At the SevenNet-0 (machine-learned potential) level, La3Rh2InGa2 [No. 38] shows a bulk modulus K of 62 GPa.